Simulation summary

[rev-vdW-DF2] HfSn2S5Se (Cm) (remark: doubtful: it includes the strain energy of another functional's geometry): energy of formation = -0.80 eV/atom
[LDA] InNbP2Br2 (Pm), isolated sheet, 1 layer (remark: doubtful: it includes the strain energy of another functional's geometry): energy of formation = -0.40 eV/atom
[PBE+D3(BJ)] AlBN2 (Pmc21) (remark: doubtful: it includes the strain energy of another functional's geometry): energy of formation = -1.15 eV/atom
[revPBE+D3(BJ)] Ag3Cu2Cl5 (C2/m) (remark: doubtful: it includes the strain energy of another functional's geometry): energy of formation = -0.34 eV/atom